{"formula": "InGa2YSc2N6", "sg": "Amm2", "xc": "HSE06", "remark": "doubtful: it includes the strain energy of another functional's geometry", "energy of mixing from InGa2Sc3N6 and InGa2Y3N6 in the Amm2 structure [meV/atom]": 12.51}